Simulation summary

(001) tetragonal WSi2 surface, 11.7 Å film by PBEsol => mean density of states in a window of roughly ±0.2 eV centred on EF 0.510 states/eV per atom
(100) Ta2Se surface (P4/nmm), 8.4 Å film by PBEsol => mean density of states in a window of roughly ±0.2 eV centred on EF 0.965 states/eV per atom
(001) η-AuSn4 surface (Ccce), 10.0 Å film by PBE => mean density of states in a window of roughly ±0.2 eV centred on EF 0.458 states/eV per atom
(100) β-WP2 surface, 9.5 Å film by PBE => mean density of states in a window of roughly ±0.2 eV centred on EF 0.587 states/eV per atom
(100) GeSi2C2Sn surface (I-4m2), 5.2 Å film by PBEsol (remark: doubtful) => mean density of states in a window of roughly ±0.2 eV centred on EF 0.507 states/eV per atom
(111) face-centered cubic Ag surface, 7.2 Å film by AM05 (remark: doubtful) => mean density of states in a window of roughly ±0.2 eV centred on EF 0.330 states/eV per atom
(10-11) hexagonal close-packed Y surface, 8.2 Å film by PBE => mean density of states in a window of roughly ±0.2 eV centred on EF 2.208 states/eV per atom
1T-TiSe2, 2D form, 2 layers by PBE => mean density of states in a window of roughly ±0.2 eV centred on EF 0.283 states/eV per atom
(010) Pt4InSb surface (C2/m), 5.9 Å film by r2SCAN => mean density of states in a window of roughly ±0.2 eV centred on EF 0.587 states/eV per atom
HfSiTe (P4/nmm), (100) surface, 7.3 Å film by RPBE (remark: doubtful) => mean density of states in a window of roughly ±0.2 eV centred on EF 0.357 states/eV per atom
(110) Ta2WRu surface (P4/mmm), 11.2 Å film by PBEsol => mean density of states in a window of roughly ±0.2 eV centred on EF 0.756 states/eV per atom
LaCo2Ge2 (I4/mmm), (101) surface, 3.8 Å film by r2SCAN => mean density of states in a window of roughly ±0.2 eV centred on EF 0.419 states/eV per atom
(001) α-Ta surface, 11.5 Å film by rVV10 => mean density of states in a window of roughly ±0.2 eV centred on EF 1.019 states/eV per atom
Pt2NiCd (C2/m), (010) surface, 4.1 Å film by LDA => mean density of states in a window of roughly ±0.2 eV centred on EF 1.831 states/eV per atom
ZrSnSe4 (P2/m), 2D form, 2 layers by LDA => mean density of states in a window of roughly ±0.2 eV centred on EF 0.232 states/eV per atom
(001) CdIn2 surface (C2/m), 15.2 Å film by PBE (remark: doubtful) => mean density of states in a window of roughly ±0.2 eV centred on EF 0.386 states/eV per atom
PdNi (R-3m), (10-10) surface, 3.8 Å film by PW91 => mean density of states in a window of roughly ±0.2 eV centred on EF 1.653 states/eV per atom, spin polarisation in the vicinity of the Fermi level -73.73 %, highest spin moment of any atom 0.948 Bohr magnetons
Cu3Se2 (P-421m), (100) surface, 9.6 Å film by optB88-vdW => mean density of states in a window of roughly ±0.2 eV centred on EF 0.710 states/eV per atom
In2SbBi (P4mm), sheet, 1 layer by PBE+D3(BJ) (remark: doubtful) => mean density of states in a window of roughly ±0.2 eV centred on EF 0.348 states/eV per atom
Fe3Sn (P6_3/mmc) by PBEsol => mean density of states in a window of roughly ±0.2 eV centred on EF 0.642 states/eV per atom, spin polarisation in the vicinity of the Fermi level -8.12 %, highest spin moment of any atom 2.208 Bohr magnetons [measured: ordered moment = 2.27 μB (D0_19, for Fe, 77 K)]
CoNiGeSi (Pmn21), (010) surface, 10.6 Å film by LDA => mean density of states in a window of roughly ±0.2 eV centred on EF 0.787 states/eV per atom
(001) fcc NiH surface, 9.3 Å film by PW91 (remark: doubtful) => mean density of states in a window of roughly ±0.2 eV centred on EF 0.538 states/eV per atom
Li4RhH4 (I4/m) by r2SCAN => mean density of states in a window of roughly ±0.2 eV centred on EF 0.125 states/eV per atom
TiBr3 (R-3), 2D form, 2 layers by PBE+D3(BJ) => mean density of states in a window of roughly ±0.2 eV centred on EF 0.731 states/eV per atom, spin polarisation in the vicinity of the Fermi level 99.99 %, highest spin moment of any atom 0.757 Bohr magnetons
HfZr2N3 (P-3m1), (10-10) surface, 8.4 Å film by vdW-DF2 => mean density of states in a window of roughly ±0.2 eV centred on EF 0.533 states/eV per atom
TiMoN (I-4m2), (100) surface, 8.5 Å film by PBE => mean density of states in a window of roughly ±0.2 eV centred on EF 0.752 states/eV per atom
(11-20) MgMnMo2N4 surface (P-3m1), 7.1 Å film by r2SCAN => mean density of states in a window of roughly ±0.2 eV centred on EF 0.390 states/eV per atom, spin polarisation in the vicinity of the Fermi level -30.13 %, highest spin moment of any atom 3.030 Bohr magnetons
(100) Cu2TlSe2 surface (I4/mmm), 7.6 Å film by PBE => mean density of states in a window of roughly ±0.2 eV centred on EF 0.534 states/eV per atom
MnP-type PdSi (Pnma), (010) surface, 5.1 Å film by PBEsol => mean density of states in a window of roughly ±0.2 eV centred on EF 0.382 states/eV per atom
(010) Si2GeSn surface (Cm), 5.1 Å film by revPBE => mean density of states in a window of roughly ±0.2 eV centred on EF 0.455 states/eV per atom
(11-20) PtCuAl4 surface (R-3m), 4.1 Å film by PBE => mean density of states in a window of roughly ±0.2 eV centred on EF 0.608 states/eV per atom
TaMo4 (R-3m), (0001) surface, 4.6 Å film by SCAN => mean density of states in a window of roughly ±0.2 eV centred on EF 1.186 states/eV per atom